formula & symmetry & functional & convex hull distance ΔE$_{hull}$ [meV atom⁻¹] & mass density [g/cm^3] \\
\hline
LiMnH$_{2}$P$_{2}$O$_{8}$ & P2$_{1}$2$_{1}$2, orthorhombic & r2SCAN+U & 9 & 3.00 \\